trigonal PbZnSSe (P3m1), at 6 GPa | GGA-PBE | directionally averaged hole effective mass (harmonic mean): 0.622 mₑ
tetragonal Sr2ZrSnO6 (I4/m) | BLYP (remark: doubtful) | directionally averaged hole effective mass (harmonic mean): 2.529 mₑ | relative total energy (Amm2 phase taken as zero): -47.69 meV/atom
trigonal K3NaCr2O8 (P-3m1) | r²SCAN (remark: doubtful) | directionally averaged hole effective mass (harmonic mean): 3.293 mₑ
rhombohedral Ga7Te10 (R32), at 2 GPa | GGA-PBEsol | directionally averaged hole effective mass (harmonic mean): 1.196 mₑ
trigonal ScIn2GaN4 (P3m1), biaxial ε_∥ = +1.2%, (0001) plane | WC | directionally averaged hole effective mass (harmonic mean): 0.695 mₑ
rhombohedral Cd5S3Se2 (R3m), at 4 GPa | vdW-DF2 | directionally averaged hole effective mass (harmonic mean): 0.205 mₑ
MgLa2O4 (I4/mmm), -0.8% biaxial strain in the (001) plane | LAK (remark: doubtful) | directionally averaged hole effective mass (harmonic mean): 2.200 mₑ
trigonal W4SeTe7 (P3m1), -3% [1-100] uniaxial strain, lateral dimensions fixed | rev-vdW-DF2 (remark: doubtful) | directionally averaged hole effective mass (harmonic mean): 0.629 mₑ | ΔE vs. the undeformed cell: 10.67 meV/atom